Calculations on BaSrLa4Zn2O10 (I422) with DFT-r2SCAN yield a calculated smallest direct gap of 3.930 eV.
With rev-vdW-DF2, we obtain for RhAsS (P213) a calculated smallest direct gap of 1.571 eV.
Calculations on CsAu (P-6m2) with DD-r²SCANH yield a calculated smallest direct gap of 3.589 eV.
Calculations on CuAuZnGeTe4 (I-4) with DFT-HSE06 (remark: doubtful) yield a calculated smallest direct gap of 0.434 eV.
With DFT-HSE06, we obtain for AsNO (I212121) a calculated smallest direct gap of 4.619 eV.
Calculations on In2BP3 (I-4m2) (-0.5% biaxial strain in the (001) plane) with M11 yield a calculated smallest direct gap of 5.484 eV.
Calculations on Ca4Po3Te (Pm-3m) ((001)-plane biaxial strain: +1.2%) with DFT-HSE06 yield a calculated smallest direct gap of 2.216 eV.
Calculations on KLaTi2O6 (C2/m) (+2% [010] uniaxial strain) with DFT-HSE06 yield a calculated smallest direct gap of 5.166 eV.
With GW (G₀W₀@PBE), we obtain for RbScGeCl6 (P312) (-2.25% biaxial strain in the (10-10) plane, other dimensions held) a calculated smallest direct gap of 5.710 eV.
With DFT-HSE06, we obtain for CsNaTa2O6 (Fm-3m) a calculated smallest direct gap of 3.429 eV.
Calculations on Rb2Na2MgZn3As4 (Fmm2) with DFT-PBEsol yield a calculated smallest direct gap of 0.292 eV.
Calculations on Ta2S5 (C2/c) with DFT-PBEsol yield a calculated smallest direct gap of 0.335 eV.
Calculations on HfRuAl2 (F-43m) with SCAN+rVV10 (remark: doubtful: the gap is so narrow that the bands may be crossed or inverted) yield a calculated smallest direct gap of 0.088 eV.
Calculations on Mg2SnSiN4 (I-42m) (-3% [100] uniaxial strain) with DFT-HSE06 yield a calculated smallest direct gap of 3.217 eV.
Calculations on ZnGa2STe2Se (P1) ((100)-plane biaxial strain: +0.8%) with DFT-HSE06 yield a calculated smallest direct gap of 1.838 eV.
With r²SCAN+D3(BJ)-ATM, we obtain for Zr3S3Se2Te (Cm) a calculated smallest direct gap of 0.461 eV.
Calculations on SnCdSeTe (Pm) (on the lattice of SnZnSeTe) with HISS (remark: doubtful) yield a calculated smallest direct gap of 1.139 eV.
With DFT-HSE06, we obtain for Ga2Al2P3Sb (R3m) (+2.25% shear strain between [0001] and [1-100]) a calculated smallest direct gap of 0.860 eV, an energy relative to the unstrained cell of 1.465 meV/atom and a shear stress of 0.933 GPa.
With DFT-HSE06, we obtain for Pb3SnSe4 (C2/m) a calculated smallest direct gap of 0.462 eV.
Calculations on GaAl3As3Sb (Cm) with DFT-r2SCAN yield a calculated smallest direct gap of 1.419 eV.
With RS-DDH, we obtain for Ga2AlPAs2 (P3m1) (+1.5% biaxial strain in the (0001) plane, other dimensions held) a calculated smallest direct gap of 1.501 eV.
With DD-RSH-CAM, we obtain for titanium orthosilicate (Cmmm) (under +3% shear between [010] and [001]) a calculated smallest direct gap of 3.688 eV.
Calculations on Hg3Zn4Se7 (I-4m2) with DFT-HSE06 yield a calculated smallest direct gap of 1.066 eV.
With DFT-HSE06, we obtain for Hg2InAlCl4 (Cm) a calculated smallest direct gap of 1.351 eV.
With GW (G₀W₀@r²SCAN), we obtain for Ba3PdO4 (I4/mmm) a calculated smallest direct gap of 3.303 eV.
Calculations on Mg4NbPN6 (Cm) with DFT-r2SCAN yield a calculated smallest direct gap of 2.760 eV.
Calculations on Ga4Al2P3As3 (P-4m2) (+4.5% strain along the [100] axis, no transverse cell relaxation) with DFT-HSE06 yield a calculated smallest direct gap of 1.752 eV.
Calculations on trisodium orthovanadate (P-43m) with mBEEF yield a calculated smallest direct gap of 4.453 eV.
Calculations on BaSrTe2 (P4/mmm) (-1% [001] uniaxial strain) with DFT-HSE06 yield a calculated smallest direct gap of 2.370 eV.
Calculations on diniobium pentoxide (C2/m) with r²SCAN+D3(BJ) yield a calculated smallest direct gap of 3.077 eV. In experiments on Nb2O5 (orthorhombic, Pbam), the band gap is 3.5 eV.
Calculations on magnesite (magnesium carbonate) (under 15 GPa pressure) with DFT (LDA) yield a calculated smallest direct gap of 5.586 eV.
Calculations on MgCaO2 (Pmmn) with MS-B86bl yield a calculated smallest direct gap of 4.823 eV.